Calculated properties

monoclinic P21/c ZrO$_2$ co-doped with La (3.12%) and Nb (3.12%) on the cation sublattice, stress-free, Zr$_{30}$LaNbO$_{64}$ SQS supercell, one configuration by DFT-LDA (remark: not checked against measurements) => mean optical permittivity 5.36
12.5 cat.% Si-doped tetragonal ZrO$_2$ (P42/nmc), dopants filling adjacent cation planes in turn normal to the polar-phase c axis, supercell of Zr$_{28}$Si$_4$O$_{64}$, σ$_{ij}$ = 0 for all components by GGA-PBEsol (remark: not checked against measurements; the tetragonal cell is distorted, and is tetragonal only on average) => mean optical permittivity 5.31
polar orthorhombic (space group No. 29) Hf$_{0.5}$Zr$_{0.5}$O$_2$ co-substituted with La (12.5% of cation sites) and Ge (6.25% of cation sites) plus compensating O-site vacancies (3.12% of O sites), stress-free, Hf$_{13}$Zr$_{13}$La$_4$Ge$_2$O$_{62}$ SQS supercell, one configuration by GGA-PBEsol (remark: not checked against measurements) => mean optical permittivity 5.16
Hf$_{0.5}$Zr$_{0.5}$O$_2$ in the tetragonal P42/nmc phase with 3.12% germanium and 3.12% titanium substitution on the cation sublattice, stress-free, Hf$_{15}$Zr$_{15}$GeTiO$_{64}$ SQS supercell, one configuration by r2SCAN+rVV10 (remark: not checked against measurements; the cell is held, and may deform if free) => mean optical permittivity 4.93
monoclinic (P21/c) ZrO2 with La on 12.5% of the cation sites, Ce on 6.25% of the cation sites and compensating vacancies on 3.12% of the O sites, stress-free, one quasi-random Zr26La4Ce2O62 cell by r2SCAN+rVV10 (remark: not checked against measurements) => mean optical permittivity 4.90
Ta,N-codoped polar orthorhombic HfO$_2$ (Pca2₁) with Ta on 6.25% of cation sites and N on 3.12% of anion sites, stress-free, Hf$_{30}$Ta$_2$O$_{62}$N$_2$ SQS supercell, one configuration by HSE (remark: not checked against measurements) => mean optical permittivity 4.56
ZrO$_2$ in the tetragonal P42/nmc phase with 3.12% gallium and 3.12% tantalum substitution on the cation sublattice, stress-free, Zr$_{30}$GaTaO$_{64}$ SQS supercell, one configuration by HSE (remark: not checked against measurements) => mean optical permittivity 4.71
ZrO$_2$:Sn (6.25 cat%) in the monoclinic P21/c phase, stress-free, Zr$_{30}$Sn$_2$O$_{64}$ SQS supercell, one configuration by r2SCAN+rVV10 (remark: not checked against measurements) => mean optical permittivity 4.87
gadolinium–scandium co-doped tetragonal ZrO$_2$ (P42/nmc), on 6.25% and 6.25% of cation sites respectively, with 3.12% of O sites vacant as compensation, stress-free, Zr$_{28}$Gd$_2$Sc$_2$O$_{62}$ SQS supercell, one configuration by GGA-PBEsol (remark: not checked against measurements) => mean optical permittivity 5.46
Pca2₁ HfO$_2$ with 18.8% Er on cation sites, compensated by vacancies on 4.69% of O sites, stress-free, Hf$_{26}$Er$_6$O$_{61}$ SQS supercell, one configuration by GGA-PBEsol (remark: not checked against measurements; the polar phase is strongly distorted) => mean optical permittivity 4.94
Sc-doped t-ZrO$_2$ (P42/nmc) with 6.25% cation substitution, 1.56% charge-compensating and 1.56% uncompensated O vacancies per O site, stress-free, Zr$_{30}$Sc$_2$O$_{62}$ SQS supercell, one configuration by GGA-PBEsol (remark: not checked against measurements) => mean optical permittivity 5.79
tetragonal (P42/nmc) ZrO$_2$:Y,F with Y at a cation-site fraction of 12.5% and F at an anion-site fraction of 6.25%, stress-free, Zr$_{28}$Y$_4$O$_{60}$F$_4$ SQS supercell, one configuration by DFT-LDA (remark: not checked against measurements) => mean optical permittivity 5.28
tetragonal (P42/nmc) ZrO$_2$ doped with 6.25 at.% Ce (cation basis), epitaxially strained to the (001) plane of the polar phase at +2% biaxial strain, in its own lowest-energy orientation, single Zr$_{30}$Ce$_2$O$_{64}$ SQS by r²SCAN (remark: not checked against measurements; the tetragonal cell is distorted, and is tetragonal only on average) => mean optical permittivity 4.92
tetragonal (P42/nmc) Hf0.5Zr0.5O2 with Er on 6.25% of the cation sites and compensating vacancies on 1.56% of the O sites, clamped to the polar phase's (111) plane at -2% biaxial strain, in its own lowest orientation, one quasi-random Hf15Zr15Er2O63 cell by GGA-PBEsol (remark: not checked against measurements; the tetragonal cell is distorted, and is tetragonal only on average) => mean optical permittivity 5.26
O-deficient, Bi-doped monoclinic HfO$_2$ (P21/c), 6.25% of cation sites holding Bi and 1.56% of O sites empty for charge neutrality, stress-free, Hf$_{30}$Bi$_2$O$_{63}$ SQS supercell, one configuration by GGA-PBEsol (remark: not checked against measurements) => mean optical permittivity 5.08
ZrO$_2$:Ge (18.8 cat%) in the monoclinic P21/c phase, stress-free, Zr$_{26}$Ge$_6$O$_{64}$ SQS supercell, one configuration by HSE (remark: not checked against measurements; the monoclinic phase is strongly distorted) => mean optical permittivity 4.41
O-deficient, Ni-doped monoclinic ZrO$_2$ (P21/c), 3.12% of cation sites holding Ni and 1.56% of O sites empty for charge neutrality, stress-free, Zr$_{31}$NiO$_{63}$ SQS supercell, one configuration by r²SCAN (remark: not checked against measurements) => mean optical permittivity 4.82
La-doped, O-deficient tetragonal Hf$_{0.5}$Zr$_{0.5}$O$_2$ (P42/nmc) with La on 6.25% of cation sites and compensating vacancies on 1.56% of O sites, epitaxially strained to the (001) plane of the polar phase at -2% biaxial strain, in its own lowest-energy orientation, single Hf$_{15}$Zr$_{15}$La$_2$O$_{63}$ SQS by GGA-PBEsol (remark: not checked against measurements) => mean optical permittivity 5.36
polar orthorhombic (Pca21) ZrO2 with Ti on 3.12% of the cation sites, stress-free, one quasi-random Zr31TiO64 cell by r²SCAN (remark: not checked against measurements) => mean optical permittivity 5.09
tetragonal (P42/nmc) HfO2 with Sc on 6.25% of the cation sites and W on 3.12% of the cation sites, stress-free, one quasi-random Hf29Sc2WO64 cell by GGA-PBEsol (remark: not checked against measurements) => mean optical permittivity 5.23
monoclinic (P21/c) Hf0.5Zr0.5O2 with Lu on 3.12% of the cation sites and Ta on 3.12% of the cation sites, stress-free, one quasi-random Hf15Zr15LuTaO64 cell by r2SCAN+rVV10 (remark: not checked against measurements) => mean optical permittivity 4.75
Pca2₁ Hf$_{0.5}$Zr$_{0.5}$O$_2$ with 3.12% Mn on cation sites, compensated by vacancies on 1.56% of O sites, stress-free, Zr$_{16}$Hf$_{15}$MnO$_{63}$ SQS supercell, one configuration by HSE (remark: not checked against measurements) => mean optical permittivity 4.52
tetragonal (P42/nmc) Hf$_{0.5}$Zr$_{0.5}$O$_2$ doped with 6.25 at.% Ge (cation basis), epitaxially strained to the (001) plane of the polar phase at -3% biaxial strain, in its own lowest-energy orientation, single Hf$_{15}$Zr$_{15}$Ge$_2$O$_{64}$ SQS by r²SCAN (remark: not checked against measurements; the tetragonal cell is distorted, and is tetragonal only on average) => mean optical permittivity 4.78
Gd,F-codoped polar orthorhombic ZrO$_2$ (Pca2₁) with Gd on 6.25% of cation sites and F on 3.12% of anion sites, stress-free, Zr$_{30}$Gd$_2$O$_{62}$F$_2$ SQS supercell, one configuration by GGA-PBEsol (remark: not checked against measurements) => mean optical permittivity 5.38
tetragonal (P42/nmc) ZrO$_2$ doped with 6.25 at.% Si (cation basis), epitaxially strained to the (001) plane of the polar phase at 0% biaxial strain, in its own lowest-energy orientation, single Zr$_{30}$Si$_2$O$_{64}$ SQS by GGA-PBEsol (remark: not checked against measurements; the tetragonal cell is distorted, and is tetragonal only on average) => mean optical permittivity 5.36
monoclinic HfO$_2$ of space group P21/c doped with Y at a 12.5% cation-site fraction and F at a 6.25% anion-site fraction, stress-free, Hf$_{28}$Y$_4$O$_{60}$F$_4$ SQS supercell, one configuration by DFT-LDA (remark: not checked against measurements) => mean optical permittivity 4.74
tetragonal (P42/nmc) HfO2 with N on 3.12% of the anion sites and F on 3.12% of the anion sites, stress-free, Hf32O60N2F2 cell by DFT-LDA (remark: not checked against measurements; the tetragonal cell is distorted, and is tetragonal only on average) => mean optical permittivity 5.19
HfO$_2$ (Pca2₁) doped with Ce at 3.12% of the cation sublattice, stress-free, Hf$_{31}$CeO$_{64}$ SQS supercell, one configuration by DFT-LDA (remark: not checked against measurements) => mean optical permittivity 5.25
polar Pca2₁ phase of HfO$_2$ with 12.5 cat.% Al and compensating vacancies on 3.12% of O sites, the Al filling adjacent cation planes perpendicular to b in turn, supercell of Hf$_{28}$Al$_4$O$_{62}$, σ$_{ij}$ = 0 for all components by GGA-PBEsol (remark: not checked against measurements) => mean optical permittivity 4.90
polar orthorhombic (Pca21) Hf0.5Zr0.5O2 with La on 6.25% of the cation sites, Al on 6.25% of the cation sites and compensating vacancies on 3.12% of the O sites, stress-free, one quasi-random Hf14Zr14La2Al2O62 cell by GGA-PBEsol (remark: not checked against measurements; the polar phase is strongly distorted) => mean optical permittivity 5.14
Pca2₁ Hf$_{0.5}$Zr$_{0.5}$O$_2$ with 12.5% Nd on cation sites, compensated by vacancies on 3.12% of O sites, stress-free, Hf$_{14}$Zr$_{14}$Nd$_4$O$_{62}$ SQS supercell, one configuration by r²SCAN (remark: not checked against measurements) => mean optical permittivity 4.75
tetragonal (P42/nmc) HfO2 with La on 12.5% of the cation sites and compensating vacancies on 3.12% of the O sites, stress-free, one quasi-random Hf28La4O62 cell by HSE (remark: not checked against measurements; the tetragonal cell is distorted, and is tetragonal only on average; nearer to cubic than to tetragonal) => mean optical permittivity 4.38